Simulation summary

According to HSE, Mg2Hg8S2Te7Se in #6 (remark: doubtful: it includes the strain energy of another functional's geometry) has a mixing energy relative to MgHg4SSe4 and MgHg4STe4 in the R3m structure of -10.00 meV per atom.